{"formula": "gaseous InH2Ph", "case": "name: dihydrido(phenyl)indium", "xc": "ωB97X-D3(BJ)", "net Hirshfeld charge on the In atom [e]": 0.48, "Hirshfeld partial charge of each terminal H ligand at the In center [e]": -0.15, "Hirshfeld charge on the phenyl ligand [e]": -0.18}
{"formula": "gaseous InMe(SH)⁻", "case": "singlet, anion of: methyl(sulfanyl)indium", "xc": "ωB97X-D3(BJ)", "net Hirshfeld charge on the In atom [e]": -0.12, "Hirshfeld charge of the methyl ligand [e]": -0.40, "total Hirshfeld charge of the mercapto group [e]": -0.47}
{"formula": "gaseous InCl2(NMe3)", "case": "name: dichloro(trimethylamine)indium", "xc": "ωB97X-D3(BJ)", "net Hirshfeld charge on the In atom [e]": 0.37, "Hirshfeld charge q(Cl) per atom [e]": -0.32, "Hirshfeld charge on the trimethylamine ligand [e]": 0.27, "spin population (Hirshfeld) of the indium atom": 0.69, "Hirshfeld spin density on each chlorine atom": 0.11, "Hirshfeld spin population on the trimethylamine ligand": 0.09}
{"formula": "gaseous InHBr2⁻", "case": "doublet, anion of: dibromohydridoindium", "xc": "ωB97X-D3(BJ)", "net Hirshfeld charge on the In atom [e]": 0.08, "net Hirshfeld charge on the H atom [e]": -0.19, "Hirshfeld charge q(Br) per atom [e]": -0.45, "spin population (Hirshfeld) of the indium atom": 0.70, "spin population (Hirshfeld) of the hydrogen atom": 0.13, "Hirshfeld spin density on each bromine atom": 0.09}
{"formula": "gaseous InMe(acac)⁻", "case": "singlet, anion of: (acetylacetonato)(methyl)indium", "xc": "ωB97X-D3(BJ)", "net Hirshfeld charge on the In atom [e]": -0.01, "Hirshfeld charge of the methyl ligand [e]": -0.40, "acac ligand charge (Hirshfeld) [e]": -0.60}
{"formula": "gaseous InH(NMe2)2⁻", "case": "doublet, anion of: bis(dimethylamido)hydridoindium", "xc": "ωB97X-D3(BJ)", "net Hirshfeld charge on the In atom [e]": 0.15, "Hirshfeld charge of the lone H atom attached to the central In atom [e]": -0.22, "lowest charge on any dimethylamino ligand from Hirshfeld population analysis [e]": -0.48, "max q_Hirshfeld(NMe2 ligand) [e]": -0.46, "spin population (Hirshfeld) of the indium atom": 0.71, "Hirshfeld spin population on the terminal H atom bonded to the central In": 0.10}
{"formula": "gaseous In(NEtMe)3", "case": "name: tris(ethylmethylamido)indium", "xc": "ωB97X-D3(BJ)", "net Hirshfeld charge on the In atom [e]": 0.64, "least positive Hirshfeld charge on one ethylmethylamido ligand [e]": -0.23, "most positive Hirshfeld charge on one ethylmethylamido ligand [e]": -0.20}
{"formula": "gaseous InMe2(SH)", "case": "name: dimethyl(sulfanyl)indium", "xc": "ωB97X-D3(BJ)", "net Hirshfeld charge on the In atom [e]": 0.58, "stockholder (Hirshfeld) charge on each methyl ligand [e]": -0.17, "total Hirshfeld charge of the mercapto group [e]": -0.24}